K2CdSiSe4 (I-4), Bi substituting for Cd, 1 in 4 / HSE06@PBE / M_tot per cell: 1 μB / largest local magnetic moment (spin contribution): 0.238 μB
Al₂AsP (P4̄m2, tetragonal), neutral As vacancy, 32-atom cell / PBEsol+D3(BJ) / M_tot per cell: 0.922 μB / largest local magnetic moment (spin contribution): 0.034 μB
Ge₃Si₃N₈ (Pm, monoclinic), Al-on-Si substitution (site 1 of 3), 1 in 6 / GGA-PBEsol (remark: doubtful) / M_tot per cell: 0.020 μB / largest local magnetic moment (spin contribution): 0.003 μB
Mg2GeSiO6 (R3), neutral Mg vacancy (site 1 of 2), 40-atom cell / GGA-PBE / M_tot per cell: 2 μB / largest local magnetic moment (spin contribution): 0.209 μB
xenotime-type LuAsO₄, neutral Lu vacancy, 48-atom cell / r²SCAN / M_tot per cell: 3 μB / largest local magnetic moment (spin contribution): 0.251 μB
rhombohedral BaTiO₃ (R3m, rhombohedral), In-on-Ti substitution, 1 in 7 / rSCAN (remark: doubtful) / M_tot per cell: 1 μB
thortveitite-type Mn₂V₂O₇, Fe-on-Mn substitution, 1 in 6 / r²SCAN (remark: not the ground state; doubtful: the moment doesn't fit the electron count, so bands are partly filled on this k-mesh) / M_tot per cell: 29.27 μB / largest local magnetic moment (spin contribution): 3.972 μB
HfO₂ (P2₁2₁2, orthorhombic), N-on-O substitution (site 3 of 3), 12.5% N / mBJ / M_tot per cell: 1 μB / largest local magnetic moment (spin contribution): 0.597 μB
InGaTe2 (P-6m2), Pb substituting for In, 1 in 8 / PBE+rVV10L (remark: doubtful: the moment doesn't fit the electron count, so bands are partly filled on this k-mesh) / M_tot per cell: 0.557 μB / largest local magnetic moment (spin contribution): 0.074 μB
CsBC7 (Amm2), neutral B vacancy, 36-atom cell / GGA-PBE / M_tot per cell: 1 μB / largest local magnetic moment (spin contribution): 0.319 μB
Al₂TaNbO₈ (Pnc2, orthorhombic), neutral Al on the Nb site, 48-atom cell / r²SCAN+D3(BJ) / M_tot per cell: 2 μB / largest local magnetic moment (spin contribution): 0.583 μB
layered alpha-LiAlO₂, neutral Al vacancy, 28-atom cell / r²SCAN+D4 / M_tot per cell: 3 μB / largest local magnetic moment (spin contribution): 0.369 μB
Li3As (Fm-3m), neutral As vacancy, 64-atom cell / PW91 (remark: doubtful) / M_tot per cell: 0.204 μB / largest local magnetic moment (spin contribution): 0.011 μB
dolomite-type MgCdC₂O₆ (R3̄, rhombohedral), Al-on-C substitution, 1 in 8 / LDA (remark: doubtful) / M_tot per cell: 0.000 μB / largest local magnetic moment (spin contribution): 0.000 μB
InGa₂Al₃N₆ (P3m1, trigonal), S-on-N substitution (site 6 of 6), 1 in 18 / GGA-PBE (remark: doubtful) / M_tot per cell: 0.125 μB / largest local magnetic moment (spin contribution): 0.007 μB
Zr₃HfO₈ (Amm2, orthorhombic), neutral interstitial Li atom, 24-atom cell / PW91 / M_tot per cell: 0.961 μB / largest local magnetic moment (spin contribution): 0.122 μB